{"formula": "Be2MgTe3", "sg": "Cc", "xc": "GGA-PBEsol", "electron effective mass m* [m0]": 0.36}
{"formula": "V2TiZrS8", "sg": "C2/m", "xc": "rVV10", "compression modulus [GPa]": 43}
{"formula": "Sn2GeS2Se4", "sg": "P3m1", "xc": "vdW-DF3-opt2", "mean atomic volume [Å3/atom]": 24}
{"formula": "In4AlSbP4", "sg": "Imm2", "xc": "r²SCAN", "electron effective mass m* [m0]": 0.09}
{"formula": "Te", "sg": "Fmmm", "xc": "rev-vdW-DF2", "density of states within about 0.4 eV of the Fermi energy [states/eV per atom]": 0.703, "maximum phonon frequency at Γ (simulation cell) [cm-1]": 132.5}
{"formula": "Zn2Hg2BeTe5", "sg": "R3m", "xc": "HISS", "mean atomic volume [Å3/atom]": 30}
{"formula": "AlCdSbSe", "sg": "R3m", "case": "-3% equibiaxial strain in (0001)", "xc": "optB88-vdW", "mean atomic volume [Å3/atom]": 29}
{"formula": "Zr2AuAg", "sg": "Pmm2", "xc": "HSE12s+SOC", "density of states within about 0.2 eV of the Fermi energy [states/eV per atom]": 0.750, "Fermi velocity averaged over the Fermi surface [10⁵ m/s]": 4.247}
{"formula": "CdLi2I4", "sg": "I-42m", "xc": "r²SCAN", "lowest optical-branch frequency at the BZ center (negative for an imaginary mode) [cm-1]": 39.71}
{"formula": "In2Al2V2Hf", "sg": "Imm2", "xc": "HSE06", "compression modulus [GPa]": 128}
{"formula": "CdMgSSe", "sg": "P3m1", "case": "-1.5% equibiaxial strain in (0001)", "xc": "r²SCAN", "strain energy [meV/atom]": 3.567, "direction-averaged in-plane stress σ_ip (positive for tension) [GPa]": -1.406}
{"formula": "AuAsO2", "sg": "P2_1/m", "case": "+1.6% equibiaxial strain in (001)", "xc": "GGA-PBEsol", "strain energy [meV/atom]": 1.381, "direction-averaged in-plane stress σ_ip (positive for tension) [GPa]": 0.924}
{"formula": "Mg2La2Li2Si3Ge", "sg": "C2", "xc": "PET-MAD-S 1.6 (machine-learned potential)", "remark": "without LO-TO splitting", "top zone-centre optical mode [cm-1]": 396}
{"formula": "AgAuSc2", "sg": "P4/mmm", "xc": "r²SCAN", "theoretical density [g/cm^3]": 8.352, "mean nearest-neighbour distance [Å]": 2.934, "cell parameter a [Å]": 3.383, "unit-cell parameter c [Å]": 6.860, "mean distance between the gold site and the 8 closest atoms [Å]": 2.924}
{"formula": "InZn2Ni6Sc3", "sg": "Immm", "xc": "HSE06", "heat of formation [eV per atom]": -0.4}
{"formula": "Ga4SrBaO8", "sg": "F-43m", "xc": "r2SCAN+D4", "mean atomic volume [Å3/atom]": 13}
{"formula": "BAl3Sb4", "sg": "R3m", "xc": "GGA-PBEsol", "mean atomic volume [Å3/atom]": 26}
{"formula": "MoTiSeTe3", "sg": "P3m1", "xc": "LDA", "density of states within about 0.2 eV of the Fermi energy [states/eV per atom]": 0.438}
{"formula": "ZnPtAgMg", "sg": "F-43m", "xc": "MACE-MPA-0 (machine-learned potential)", "remark": "without LO-TO splitting", "top zone-centre optical mode [cm-1]": 244}
{"formula": "SnCu4Te4", "sg": "I-42m", "xc": "r²SCAN", "lowest optical-branch frequency at the BZ center (negative for an imaginary mode) [cm-1]": 32.07}
{"formula": "IrSrGe2", "sg": "R-3m", "xc": "GGA-PBEsol", "single-crystal elastic constant C13 [GPa]": 50.67, "single-crystal elastic constant C33 [GPa]": 90.74, "single-crystal elastic constant C44 [GPa]": 45.74, "Drude plasma energy ħω_p averaged over directions [eV]": 3.896, "unscreened plasma energy in the basal plane [eV]": 4.551, "intraband plasma energy for polarisation parallel to the c axis [eV]": 2.025}
{"formula": "Co2Cr", "sg": "Immm", "xc": "r²SCAN", "remark": "doubtful", "Hill shear modulus [GPa]": 89.58, "VRH Young's modulus [GPa]": 211.6, "maximum phonon frequency at Γ (simulation cell) [cm-1]": 281.9, "Poisson's ratio (Voigt–Reuss–Hill average)": 0.181, "speed of sound (longitudinal, polycrystalline) [km s⁻¹]": 5.204, "polycrystalline transverse sound velocity [km s⁻¹]": 3.248}
{"formula": "InScY2O", "sg": "P4/mmm", "xc": "mBEEF", "heat of formation [eV per atom]": -1.6}
{"formula": "iodyl fluoride (IO2F)", "sg": "Cc", "xc": "DD-RSH-CAM", "calculated band gap [eV]": 4.7}